When the reaction O-H* + HfCp2Cl2 → O-Hf(C5H5)2Cl* + HCl (HfCp2Cl2 = dichlorobis(cyclopentadienyl)hafnium) at a full inhibitor layer of butanethiol (bound by BuSH + OH* → C4H9S* + H2O; 3.3 per nm²) on amorphous HfO2 with 6.7 OH per nm² (1.19 nm² cell) is calculated with r2SCAN+rVV10 (remark: not checked against measurements; a surface atom is drawn up, over an unknown barrier; one patch of a glass that a learned potential made), the reaction energy (from the separated reactants to the separated products) is 1.32 eV.
We ran RPBE//rev-vdW-DF2 on Ni(CH2CHCH2)(CH2CHCH)* dissociation into Ni(CH2CHCH2)* and CH2CHCH* on the Al/Ni-terminated NiAl(110) surface (remark: this method puts whole depositions too far uphill) and found that its reaction energy (each species adsorbed separately) is 0.22 eV.